DFT results

At the r²SCAN level, C5Nb2RuW2 [P3m1] shows a phonon-limited in-plane resistivity ρab at 300 K of 23.58 micro-ohm cm, a phonon-induced electrical resistivity in the c direction at 300 K of 434.6 micro-ohm cm, an electron-phonon coupling strength λ of 0.336 and an electron mean free path at 300 K of 5.313 nm.
At the r²SCAN level, TaTiCN [R3m] shows a phonon-limited in-plane resistivity ρab at 300 K of 15.10 micro-ohm cm, a phonon-induced electrical resistivity in the c direction at 300 K of 27.71 micro-ohm cm, an electron-phonon coupling strength λ of 0.637 and an electron mean free path at 300 K of 4.789 nm.
According to GGA-PBEsol, RhRu [I41/amd] has a phonon-limited in-plane resistivity ρab at 300 K of 8.291 micro-ohm cm, a phonon-induced electrical resistivity in the c direction at 300 K of 10.25 micro-ohm cm, an electron-phonon coupling strength λ of 0.585 and an electron mean free path at 300 K of 5.061 nm.
At the r²SCAN level, CHf2N3Zr2 [P4mm] shows a phonon-limited in-plane resistivity ρab at 300 K of 16.99 micro-ohm cm, a phonon-induced electrical resistivity in the c direction at 300 K of 29.50 micro-ohm cm, an electron-phonon coupling strength λ of 0.751 and an electron mean free path at 300 K of 4.976 nm.
At the GGA-PBEsol level, MgAg2Zn [P4/mmm] shows a phonon-limited in-plane resistivity ρab at 300 K of 4.953 micro-ohm cm, a phonon-induced electrical resistivity in the c direction at 300 K of 5.197 micro-ohm cm, an electron-phonon coupling strength λ of 0.310 and an electron mean free path at 300 K of 18.62 nm.
According to GGA-PBEsol, D019 Ir3W has a phonon-limited in-plane resistivity ρab at 300 K of 17.61 micro-ohm cm, a phonon-induced electrical resistivity in the c direction at 300 K of 14.18 micro-ohm cm, an electron-phonon coupling strength λ of 0.364 and an electron mean free path at 300 K of 7.274 nm.
At the r²SCAN level, Au2CaGaGe [I4mm] (on the lattice of CaRh2GaGe) shows a phonon-limited in-plane resistivity ρab at 300 K of 21.02 micro-ohm cm, a phonon-induced electrical resistivity in the c direction at 300 K of 15.72 micro-ohm cm, an electron-phonon coupling strength λ of 0.543 and an electron mean free path at 300 K of 6.879 nm.
According to GGA-PBEsol, B11 TiAg [P4/nmm] has a phonon-limited in-plane resistivity ρab at 300 K of 9.282 micro-ohm cm, a phonon-induced electrical resistivity in the c direction at 300 K of 15.95 micro-ohm cm, an electron-phonon coupling strength λ of 0.174 and an electron mean free path at 300 K of 18.39 nm.
At the r²SCAN level, MgPdSrZn [R3m] shows a phonon-limited in-plane resistivity ρab at 300 K of 12.89 micro-ohm cm, a phonon-induced electrical resistivity in the c direction at 300 K of 36.82 micro-ohm cm, an electron-phonon coupling strength λ of 0.413 and an electron mean free path at 300 K of 8.462 nm.
At the r²SCAN level, Al3Ta2W [R-3m] shows a phonon-limited in-plane resistivity ρab at 300 K of 71.61 micro-ohm cm, a phonon-induced electrical resistivity in the c direction at 300 K of 70.98 micro-ohm cm, an electron-phonon coupling strength λ of 1.034 and an electron mean free path at 300 K of 2.264 nm.
According to r²SCAN, Cu3Al [P4/mmm] has a phonon-limited in-plane resistivity ρab at 300 K of 4.006 micro-ohm cm, a phonon-induced electrical resistivity in the c direction at 300 K of 4.134 micro-ohm cm, an electron-phonon coupling strength λ of 0.283 and an electron mean free path at 300 K of 18.63 nm.
At the r²SCAN level, CuAgSn [P4/nmm] shows a phonon-limited in-plane resistivity ρab at 300 K of 8.257 micro-ohm cm, a phonon-induced electrical resistivity in the c direction at 300 K of 10.88 micro-ohm cm, an electron-phonon coupling strength λ of 0.429 and an electron mean free path at 300 K of 11.50 nm.
At the GGA-PBEsol level, AuPt5 [P-62m] (on the lattice of Pt5Cu) shows a phonon-limited in-plane resistivity ρab at 300 K of 17.04 micro-ohm cm, a phonon-induced electrical resistivity in the c direction at 300 K of 22.04 micro-ohm cm, an electron-phonon coupling strength λ of 0.561 and an electron mean free path at 300 K of 3.780 nm.
According to r²SCAN, LaPt2Al [R-3m] has a phonon-limited in-plane resistivity ρab at 300 K of 15.76 micro-ohm cm, a phonon-induced electrical resistivity in the c direction at 300 K of 32.08 micro-ohm cm, an electron-phonon coupling strength λ of 0.481 and an electron mean free path at 300 K of 7.178 nm.
According to r²SCAN, TiWCu2Ge4 [P4mm] (remark: doubtful) has a phonon-limited in-plane resistivity ρab at 300 K of 117.9 micro-ohm cm, a phonon-induced electrical resistivity in the c direction at 300 K of 162.8 micro-ohm cm, an electron-phonon coupling strength λ of 0.539 and an electron mean free path at 300 K of 4.320 nm.
At the r²SCAN level, BaAu [P63/mmc] (remark: doubtful) shows a phonon-limited in-plane resistivity ρab at 300 K of 47.61 micro-ohm cm, an electron-phonon coupling strength λ of 0.353 and an electron mean free path at 300 K of 7.684 nm.
According to r²SCAN, Rh6TaV [P4/mmm] has a phonon-limited in-plane resistivity ρab at 300 K of 10.33 micro-ohm cm, a phonon-induced electrical resistivity in the c direction at 300 K of 10.16 micro-ohm cm, an electron-phonon coupling strength λ of 0.271 and an electron mean free path at 300 K of 11.13 nm.
According to r²SCAN, Zr2WIn [P4/mmm] has a phonon-limited in-plane resistivity ρab at 300 K of 29.49 micro-ohm cm, a phonon-induced electrical resistivity in the c direction at 300 K of 53.34 micro-ohm cm, an electron-phonon coupling strength λ of 0.496 and an electron mean free path at 300 K of 5.320 nm.
According to r²SCAN, Au3Hf2Pd [P4mm] has a phonon-limited in-plane resistivity ρab at 300 K of 14.18 micro-ohm cm, a phonon-induced electrical resistivity in the c direction at 300 K of 123.3 micro-ohm cm, an electron-phonon coupling strength λ of 0.203 and an electron mean free path at 300 K of 12.67 nm.
At the r²SCAN level, Sc4Ir2Pt [R-3m] shows a phonon-limited in-plane resistivity ρab at 300 K of 15.56 micro-ohm cm, a phonon-induced electrical resistivity in the c direction at 300 K of 16.01 micro-ohm cm, an electron-phonon coupling strength λ of 0.234 and an electron mean free path at 300 K of 9.926 nm.
At the r²SCAN level, GaHf2N [R3m] (at 2.5 GPa) shows a phonon-limited in-plane resistivity ρab at 300 K of 18.84 micro-ohm cm, a phonon-induced electrical resistivity in the c direction at 300 K of 36.90 micro-ohm cm, an electron-phonon coupling strength λ of 0.379 and an electron mean free path at 300 K of 7.421 nm.
According to r²SCAN, Ti4TaW3Al2 [P4mm] has a phonon-limited in-plane resistivity ρab at 300 K of 27.15 micro-ohm cm, a phonon-induced electrical resistivity in the c direction at 300 K of 376.9 micro-ohm cm, an electron-phonon coupling strength λ of 0.600 and an electron mean free path at 300 K of 3.306 nm.
At the GGA-PBEsol level, NbRuSi [P4/nmm] (on the lattice of NbCoSi) shows a phonon-limited in-plane resistivity ρab at 300 K of 17.80 micro-ohm cm, a phonon-induced electrical resistivity in the c direction at 300 K of 62.22 micro-ohm cm, an electron-phonon coupling strength λ of 0.481 and an electron mean free path at 300 K of 4.766 nm.
At the r²SCAN level, Ni2PdRuSi8 [P4/mmm] shows a phonon-limited in-plane resistivity ρab at 300 K of 15.33 micro-ohm cm, a phonon-induced electrical resistivity in the c direction at 300 K of 20.96 micro-ohm cm, an electron-phonon coupling strength λ of 0.316 and an electron mean free path at 300 K of 12.98 nm.